Computed values

- MgTaNi2 in Fm-3m, #225: LDA density of states within about 0.2 eV of the Fermi level 0.845 states/eV per atom, mean Fermi velocity 3.201 10⁵ m/s, shear modulus (Hill average) 68.98 GPa, Young's modulus (Hill average) 184.1 GPa, elastic constant C11 247.5 GPa, elastic constant C12 154.6 GPa
- Tl2CdGeS4 in I-42m, #121: r2SCAN+SOC calculated band gap 1.06 eV